r²SCAN+D3(BJ) gives Ti2PSe2 (C2/m) a volume of 18.9 Å³/atom.